First-principles data

LAK on r2SCAN geometries predicts that heavily germanium-doped InAs (F-43m, 1.1×10²¹ dopant atoms/cm³ on 6.25% of the indium sites) (periodically arranged neutral impurities, cell dimensions from r2SCAN+rVV10 for the undoped crystal, no spin-orbit interaction) (remark: the same calculation in HSE06 missed its lab check) has a calculated change in the band gap (undoped host with as many electrons in jellium) of -0.014 eV.
PBEsol predicts that P42/nmc ZrO2 containing 6.25 cation% Gd, 3.12 cation% Si and compensating vacancies on 1.56% of O sites (fully relaxed, single Zr29Gd2SiO63 SQS) (remark: the same calculation in r2SCAN+rVV10 missed its lab check) has a mean static permittivity (at fixed strain) of 36.2, a lowest principal static permittivity (at fixed strain) of 23.6, a middle principal static permittivity (at fixed strain) of 41.9 and a highest principal static permittivity (at fixed strain) of 43.2.